Simulation summary

rev-vdW-DF2 gives the reaction RuO3(OH)* → RuO3* + OH* on Al/Ru-terminated RuAl(110) (remark: further bonds break past the saddle) a Ru–O distance in the transition state, breaking bond of 2.78 angstrom, a ν‡ (magnitude of the imaginary frequency, fixed slab) of 108 cm⁻¹, a net QTAIM charge on the adsorbate in the transition state of -4.35 e and a zero-point vibrational energy correction to the forward reaction barrier of -0.03 eV.
rev-vdW-DF2 gives the reaction Ru(hfac)2(CO)2* + H* → Ru(hfac)(CO)2* + Hhfac* on Ru(0001) precovered with 5.0 H per nm² (1.59 nm² cell, Hhfac: hexafluoroacetylacetone (enol), hfac: hexafluoroacetylacetonate) (remark: the layer rearranges into a higher form than its reference, and a lower one may exist; the search may have missed a lower arrangement of the layer; DFT didn't follow the whole path) a Ru–O distance in the transition state, breaking bond of 2.24 angstrom, an O-H bond length in the transition state (forming bond) of 3.19 angstrom, a ν‡ (magnitude of the imaginary frequency, fixed slab) of 84 cm⁻¹, a net QTAIM charge on the adsorbate in the transition state of -1.96 e and a zero-point vibrational energy correction to the forward reaction barrier of -0.03 eV.